Formula & Case & Theory & Remark & Result \\
\hline
gas-phase reaction Mg(OEt)2 + NH3 → Mg(NH2)(OEt) + EtOH & - & transition-state theory on r²SCAN-D4//PBE0-D3(BJ) & not checked against measurements; the saddle lies below the separated products; the reactants first form a complex; the barrier from the reactants' complex may be much higher & log10 of the rate per molecule in s⁻¹ under 100 Pa of the co-reactant (200 °C) 1.8; log10 of the rate per molecule in s⁻¹ under 100 Pa of the co-reactant (300 °C) 3.0; log10 of the rate per molecule in s⁻¹ under 100 Pa of the co-reactant (400 °C) 3.9 \\
a-SiO$_{2}$ with an OH site density of 4.1 sites/nm² & reaction OH* + imidazole → N2C3H3* + H2O, 1.45 nm² cell & r²SCAN+rVV10 & not checked against measurements; one patch of a glass that a learned potential made; the reference surface relaxed to a lower form; the slab has a lower form & reaction energy (from the separated reactants to the adsorbed products) 0.42 eV; reaction energy (from the separated reactants to the separated products) 0.79 eV; reaction energy (from the separated reactants to the separated products, with the surface annealed) 0.54 eV; desorption energy of the gaseous product 0.36 eV \\
a-InGaZnO$_{4}$ at a low density of 5.53 g/cm³ & Ga atom (neighbours O at 1.79, 1.80, 1.89 and 1.93 Å; nearest metal In at 3.04 Å), defect-free, quenched sample 5 & HSE06 ΔSCF on r²SCAN geometries & not checked against measurements; a learned potential made the glass & core-level Ga 2p binding-energy shift (relative to its element's mean in the defect-free film) 0.50 eV \\
gaseous MoOCl(NEt2) & name: chloro(diethylamido)oxomolybdenum & PBE0-D3(BJ)//ωB97X-D3(BJ) & not checked against measurements; a ground state's spin is unsure & vertical ionization energy 7.78 eV; adiabatic ionization energy 7.23 eV; vertical electron affinity 0.92 eV; adiabatic electron affinity 1.18 eV \\
lone nickel atom on a free-standing one-layer 1H-WSe$_{2}$ membrane with one missing Se atom in the top face & - & rev-vdW-DF2 on r²SCAN+rVV10 geometries & the same calculation in r2SCAN+rVV10 missed its lab check & binding energy (at its deepest site, against the free atom, positive if bound) 4.52 eV; energy relative to an adatom on the pristine sheet (at its deepest site) -1.74 eV \\
a shorted capacitor of wurtzite Al0.67Sc0.33N (0001) between Ti-ended TiN(111) electrodes & 8 cation planes thick, ordered alloy with zigzag chains of the rarer cation, rock-salt TiN strained to fit the film, single domain, with 1/3 N added for each outermost cation at its top interface, polarized toward the top interface & RPBE on r²SCAN+rVV10 geometries & not checked against measurements; the electrode is strained by up to 5.6% & shift of the top interface's electron barrier from the stoichiometric interface's -0.16 eV \\
cyclo[C(CHCH$_{3}$)CHCHCHCH]* on Ru/Si-terminated CsCl-type RuSi(110) & - & optB88-vdW//rev-vdW-DF2 & the same calculation in rev-vdW-DF2 missed its lab check & adsorption energy (negative if bound) -1.61 eV; formation energy (against CH4(g) and H2(g)) 6.61 eV \\
a-In–Ga–Zn–O with cation ratio In:Ga:Zn = 2:2:1 & O atom (bonded to 4 In; 3.26 Å from the defect) at interstitial H (charge -1; as H on metal; nearest metals In at 1.9 Å, In at 2.0 Å, Ga at 2.6 Å, Ga at 3.1 Å and In at 3.1 Å) & LAK on r²SCAN geometries & such values missed their lab check; a learned potential made the glass; usually not the lowest form at this charge & quadrupole coupling C_Q of ¹⁷O 2.40 MHz \\